Computed values

r²SCAN predicts that an O atom (neighbours Ga at 1.82 Å (which has 4 O), Zn at 1.98 Å (4 O), In at 2.04 Å (5 O); 2.95 Å from the defect) at interstitial H (charge -1; as H on metal; nearest metals In at 1.8 Å, Ga at 2.8 Å, In at 3.1 Å, In at 3.1 Å and Zn at 3.2 Å) in low-density a-InGaZnO4 model with ρ = 4.75 g·cm⁻³ (remark: not checked against measurements; a learned potential made the glass; usually not the lowest form at this charge; without the cell's charged background, about 0.2 eV higher per unit of positive charge; with the core hole its sign may differ) has an initial-state O 1s binding-energy shift (relative to its element's mean in the defect-free film) of -0.72 eV and an initial-state O 1s binding-energy shift (relative to the same atom without the defect) of -0.95 eV.